{"formula": "AlGaIn2Se6", "sg": "C2/c", "case": "(001) facet, d_slab = 5.3 Å", "xc": "DFT-HSE06", "computed band gap [eV]": 2.4}
{"formula": "8H-zinc(II) sulfide", "case": "I_S (site 4 of 4), dopant: I, 3.12%", "xc": "DFT-r2SCAN", "remark": "doubtful: the moment doesn't fit the electron count, so bands are partly filled on this k-mesh", "total spin moment ms of the cell [μ_B]": 0.778, "largest local magnetic moment (spin contribution) [μ_B]": 0.050}
{"formula": "Al7As5Sb2", "sg": "I-4m2", "case": "neutral Sb vacancy, 28-atom cell, from the pure elements", "xc": "DFT-r2SCAN", "defect formation enthalpy ΔHf [eV]": 3.7}
{"formula": "CoLaMg2Ba", "sg": "P4/mmm", "xc": "DFT-r2SCAN", "unit-cell parameter a [Å]": 5.343, "cell parameter along the c axis [Å]": 4.997}
{"formula": "BiAg2SbSe4", "sg": "Imma", "case": "(110) facet, d_slab = 11.4 Å", "xc": "SG4", "remark": "doubtful: it includes the strain energy of another functional's geometry", "specific surface energy [J m⁻²]": 0.3}
{"formula": "NbAu4Ag", "sg": "P4/mmm", "case": "neutral Au vacancy (next to 8 Au and 4 Nb), 24-atom cell", "xc": "DFT-r2SCAN", "average DOS within approximately ±0.4 eV of the Fermi level [states/eV per atom]": 0.503}
{"formula": "Pb2ZrTiO6 (lead zirconate titanate 50/50)", "sg": "P4mm", "case": "neutral V_O (next to 2 Ti), 30 atoms per supercell, pure elements as reference", "xc": "MACE-MPA-0+D3(BJ) (machine-learned potential)", "defect formation enthalpy ΔHf [eV]": 4.8}
{"formula": "Ba2TmCu3O6", "sg": "P4/mmm", "case": "(101) surface, 3.6 Å film", "xc": "DFT-PBEsol", "net spin moment [Bohr magnetons per atom]": 0.3}
{"formula": "IrTa", "sg": "I41/amd", "xc": "PET-OMat-S (machine-learned potential)", "bulk modulus B [GPa]": 267}
{"formula": "PtMg2SrGe", "sg": "I4mm", "case": "neutral V_Sr, 25 atoms per supercell, pure elements as reference", "xc": "PET-OMat-S (machine-learned potential)", "defect formation enthalpy ΔHf [eV]": 2.9}
{"formula": "K2HfTaO6", "sg": "Fm-3m", "case": "Cs substituting for K, 1 in 8", "xc": "DFT-r2SCAN", "average DOS within approximately ±0.4 eV of the Fermi level [states/eV per atom]": 0.529}
{"formula": "Au3Ni4", "sg": "I4/mmm", "xc": "BEEF-vdW", "average DOS within approximately ±0.2 eV of the Fermi level [states/eV per atom]": 1.134, "spin polarization P close to the Fermi level [%]": -67.59, "largest local magnetic moment (spin contribution) [μ_B]": 0.519}
{"formula": "hexagonal tantalum diboride", "case": "(10-11) facet, d_slab = 4.1 Å", "xc": "DFT-HSE06", "computed band gap [eV]": 0.0, "lab value": "bulk TaB2 (P6/mmm): band gap = 0 eV (metallic, no gap)"}
{"formula": "Al4Cu2Ag", "sg": "R-3m", "case": "(0001) facet, d_slab = 15.3 Å", "xc": "DFT (LDA)", "electron work function [eV]": 4.1}
{"formula": "HgZn2STe2", "sg": "Cm", "xc": "DFT-PBEsol", "mean atomic volume [Å³ per atom]": 27}
{"formula": "ZrAgScSe4", "sg": "Imma", "case": "Lu_Sc, substituted fraction x = 1/4", "xc": "r²SCAN+SOC", "remark": "doubtful: it includes the strain energy of another functional's geometry", "substitution energy E_sub [eV]": -0.3}
{"formula": "BiNiAu", "sg": "F-43m", "xc": "DFT-PBEsol", "average DOS within approximately ±0.4 eV of the Fermi level [states/eV per atom]": 0.508}
{"formula": "In3Pt2", "sg": "P-3m1", "case": "Pd_Pt, substituted fraction x = 1/18", "xc": "vdW-DF3-opt1", "average DOS within approximately ±0.4 eV of the Fermi level [states/eV per atom]": 0.253}
{"formula": "NaLiZnTe2", "sg": "P3m1", "case": "(11-20) surface, 6.6 Å film", "xc": "optB88-vdW", "computed band gap [eV]": 1.7}
{"formula": "perovskite ytterbium orthochromite", "case": "neutral V_O (4-fold site), 40-atom supercell", "xc": "DFT-PBEsol", "mean outward NN displacement Δr around the defect [Å]": -0.026, "maximum host-atom displacement Δr_max [Å]": 0.064}
{"formula": "TiMn2CoO6", "sg": "R3", "case": "Cd_Mn (site 1 of 2), substituted fraction x = 1/8", "xc": "DFT-r2SCAN", "substitution energy E_sub [eV]": 3.2}
{"formula": "In3Hf10Sb3", "sg": "P-62m", "case": "Sn_In, substituted fraction x = 1/6", "xc": "DFT-HSE06", "substitution energy E_sub [eV]": -0.5}
{"formula": "CuC4N2H4Cl2", "sg": "C2/m", "case": "two-dimensional (2D) nanosheet, 3L", "xc": "r²SCAN+D3(BJ)", "remark": "doubtful", "conduction-band effective mass [mₑ]": 7.95}
{"formula": "Al2Y4La", "sg": "R-3m", "case": "(10-11) facet, d_slab = 13.5 Å", "xc": "DFT-r2SCAN", "electron work function [eV]": 3.1}